Si0.5Ge0.5(100)-(2×1), with one H on each dimer atom, etch step (*GeH)(*Si)2SiH + HCl(g) → (*GeH)(*Si)SiHCl + *SiH (HCl breaking the Si-Si back bond), at the Si that starts bonded to H at 1.49, Si at 2.35, Si at 2.36 and Ge at 2.46 Å, whose 2.36 Å bond breaks, 1.22 nm² cell; rev-vdW-DF2//r2SCAN+rVV10 (remark: r2SCAN+rVV10 missed its lab check on barriers; a lower path may exist; one random arrangement of the alloy); E$_{act}$ (adsorbed reactants → TS) 1.24 eV; E$_{TS}$ (relative to separated reactants) 1.06 eV; reverse barrier 1.37 eV; E$_a$,overall (largest value of later-state energy minus earlier-state energy) 1.24 eV
amorphous HfO2 with 6.7 OH per nm², reaction EtOH → OEt* + H* (by O-H scission; EtOH = ethanol), 1.19 nm² cell; rev-vdW-DF2//r2SCAN+rVV10 (remark: r2SCAN+rVV10 missed its lab check on barriers; one patch of a glass that a learned potential made); surface reaction barrier starting from the adsorbed state 0.55 eV; apparent activation energy relative to the separated reactants -0.49 eV
α-cristobalite SiO2(101) with 4.9 single silanols per nm², reaction O-HfCl3* + H2O → O-HfCl2(OH)* + HCl (co-reactant's ligand exchange; following O-H* + HfCl4 → O-HfCl3* + HCl; the grafted Hf is bonded to one O and one OH of the surface), 1.63 nm² cell; ωB97M-V//r2SCAN+rVV10 (remark: r2SCAN+rVV10 missed its lab check on barriers); barrier height referenced to the adsorbed state 1.04 eV; TS energy vs. separated reactants 0.02 eV; backward barrier from the adsorbed products 0.02 eV; overall activation energy, largest rise from any state to a later one, with desorption included 1.30 eV
clean 2×1 surface of pseudomorphic Si$_{0.75}$Ge$_{0.25}$(001) with the Si in-plane lattice parameter (in-plane strain −1.0%), reaction SiH3CH3(g) → SiH2CH3* + H* (dissociative adsorption; SiH2CH3 goes to the Ge atom and H to the Si atom) at the two atoms of one dimer (bare Si and bare Ge), 2.36 nm² cell; r2SCAN+rVV10 (remark: this method missed its lab check on barriers; one random arrangement of the alloy); barrier height referenced to the adsorbed state 0.47 eV; TS energy vs. separated reactants -0.18 eV; reverse barrier 1.81 eV; overall kinetic barrier (largest cumulative energy climb between any state and a later one) 0.47 eV
hydrogen-passivated silicon (001) 2×1 surface at +3.0% strain parallel to the surface, reaction H* + H* → H2(g) (recombinative desorption) with one atom from each of two neighbouring top atoms that aren't dimerised (SiH-H and SiH-H), 2.51 nm² cell; RPBE//r2SCAN+rVV10 (remark: r2SCAN+rVV10 missed its lab check on barriers; a lower path may exist); energy barrier 2.59 eV; backward barrier from the adsorbed products 2.60 eV
amorphous ZrSiO4, reaction Si-O + H2O → Si-OH + H-O of one molecule with one Si-O bond, at the bond with the lowest transition state found; r2SCAN on r2SCAN+rVV10 geometries (remark: barely checked against measurements; a learned potential made the glass; probably about 0.2 eV too low, to judge by coupled cluster on molecules; the search is unsure in glasses with a metal; includes the molecule's move from another atom, where it may react more easily); ΔE‡ relative to the molecule's lowest minimum beside the bond 0.71 eV
clean TiN (100) facet, reaction [CH3O]* + Ru(tmm)(CO)3 → [CH3O]Ru(tmm)(CO)2* + CO (Ru(tmm)(CO)3 = tricarbonyl(trimethylenemethane)ruthenium) at a full inhibitor layer of trimethoxy(propyl)silane (bound by Si(nPr)(OMe)3 → SiC5H13O2* + CH3O*; 1.7 per nm²), 1.78 nm² cell; optB88-vdW//r2SCAN+rVV10 (remark: not checked against measurements; from a constrained structure, not a true saddle; its electronic state is in doubt; the constraint may raise the top); surface reaction barrier starting from the adsorbed state 2.38 eV
β-Si$_3$N$_4$(0001) with surface group densities of 6.0 nm⁻² for NH$_2$ and 6.0 nm⁻² for NH, etch step (*N)2(*NH)SiF + HF(g) → (*N)2SiF2···*NH2 (HF adding across the Si-N back bond (to *NH); biaxially strained by +2%), 1.56 nm² cell; HSE06-D3(BJ)//r2SCAN+rVV10 with a ωB97M-V cluster correction (remark: r2SCAN+rVV10 missed its lab check on barriers); E$_{act}$ (adsorbed reactants → TS) 1.11 eV; E$_{TS}$ (relative to separated reactants) 0.65 eV; reverse barrier 0.44 eV